First-principles data

* selenium grain boundary diffusion in fcc silver at the Σ9 (221)[1-10] symmetric tilt GB: PBEsol (remark: the same calculation in r2SCAN missed its lab check) segregation energy from its most stable site in bulk Ag (negative if bound) -0.36 eV